Computed values

| Compound | System | Method | d(N_ads–Ir_surf), shortest [Å] | d(N–H) in the adsorbate [Å] |
|---|---|---|---|---|
| NH$_3$ on the (111) surface of iridium precovered with 7.8 fluorine atoms per nm² | 1.03 nm² cell | rev-vdW-DF2 | 2.09 | 1.03 |